DFT results

triclinic Cr8O21 [P-1, No. 2]
functional: r²SCAN+U
number of 3d electrons per chromium atom in filled states: 3.9
occupied Cr 3d band center relative to the valence band maximum: -4.02 eV
number of 2p electrons per oxygen atom in filled states: 4.6
occupied O 2p band center relative to the valence band maximum: -3.06 eV

monoclinic TaZr2 [C2/m, No. 12]
functional: DFT (r2SCAN)
real part of the dielectric function at 633 nm: -4.6
imaginary permittivity ε″ at 633 nm: 20

orthorhombic CoLa2C4 [Ibam, No. 72]
functional: DFT (r2SCAN)
enthalpy of formation: -0.24 eV per atom

orthorhombic SnTi2Hf [Cmcm, No. 63]
functional: DFT (r2SCAN)
number of 5d electrons per hafnium atom in filled states: 3.1
band center ε_5d − EF of occupied Hf states: -1.78 eV
number of 3d electrons per titanium atom in filled states: 2.9
band center ε_3d − EF of occupied Ti states: -1.29 eV
number of 5s electrons per tin atom in filled states: 1.3
band center ε_5s − EF of occupied Sn states: -8.12 eV

monoclinic NiMgSi2O6 [C2/c, No. 15]
functional: r²SCAN+U
elastic stiffness constant C46: 14.6 GPa

trigonal La2BaSe3 [P-3m1, No. 164]
functional: r²SCAN+rVV10
remark: metallic, and in good metals electrons carry most of the heat
electronic thermal conductivity at 300 K from the Wiedemann–Franz law (r2SCAN): 17 W/(m K)
ratio of bulk modulus to shear modulus: 1.91
longitudinal acoustic velocity: 4.20 km s⁻¹
S-wave velocity VS: 2.33 km s⁻¹
Debye-averaged speed of sound: 2.60 km s⁻¹
Debye characteristic temperature: 248 K
minimum lattice thermal conductivity: 0.51 W/(m K)

trigonal Ca2H3Cl [P-3m1, No. 164]
functional: DFT (r2SCAN)
magnitude of the Cl quadrupole coupling constant: 1.89 MHz
highest ν_NQR(Cl): 0.946 MHz

orthorhombic Ni5Mg7Y [Imm2, No. 44]
functional: DFT (r2SCAN)
average volume of yttrium atoms by Bader partitioning: 17.5 Å³
average volume of magnesium atoms by Bader partitioning: 7.9 Å³
average volume of nickel atoms by Bader partitioning: 28.3 Å³